First-principles data

AlGaTiO5 [Cmc21] | r²SCAN | heat of formation -2.9 eV per atom
Cd2Zn4S2Te3Se [C2] | r²SCAN | energy of mixing ΔE_mix (reference states: CdZn2STe2 and CdZn2SSe2, both in space group C222) 8.911 meV per atom
Pd2Te3 [R-3m], Pd_{i}^0, 35-atom cell, Pd-rich | HSE06 (remark: doubtful: it includes the strain energy of another functional's geometry) | E_form -0.8 eV
Mg2Cd2ZnTe5 [Cm], Sb substituting for Te (site 1 of 5), 1 in 15 | r²SCAN | lattice parameter along the a axis 7.850 Å | b lattice parameter 4.537 Å | lattice parameter c 18.89 Å | average bond length at the dopant site (4 nearest neighbors) 2.771 Å | ΔV/V (per-atom volumes) 0.033 %
Cd2Zn2Se3Te [Pm], Li_{i}^0, 32-atom cell, from the pure elements | MACE-MPA-0 (machine-learned potential) | E_form -0.7 eV
Zr4Au3In [P4/mmm] | vdW-DF2 | D(E) averaged from about 0.4 eV below to about 0.4 eV above EF 0.992 states/eV per atom
Sc4ZrCu5 [P4/mmm] | HSE06 (remark: doubtful: it includes the strain energy of another functional's geometry) | heat of formation -0.2 eV per atom
α-Ga4GeO8, S_{O} (next to 1 Ga and 2 Ge), 1 in 24 | HSE06 | lattice parameter along the a axis 12.17 Å | b lattice parameter 3.024 Å | lattice parameter c 9.538 Å | average bond length at the dopant site (3 nearest neighbors) 2.282 Å | ΔV/V (per-atom volumes) 1.530 %
Au10Zn2Bi [P-1], neutral Zn vacancy, 26-atom cell, from the pure elements | PET-MAD-S 1.6 (machine-learned potential) | E_form 0.6 eV
HfSnPtS6 [P312], two-dimensional structure, 2 layers | EV93 | valence band maximum below the vacuum level 6.3 eV
TaRhP [P31m], Rh_{P}^0 (9-fold site), 27-atom cell, from the pure elements | r²SCAN | E_form 1.8 eV
Hf3Al2 [P42/mnm], (100) surface, 15.0 Å film | r²SCAN | avg. NN distance rNN 2.755 Å | film thickness t from the outermost nuclear positions 14.04 Å | shortest interatomic distance 2.592 Å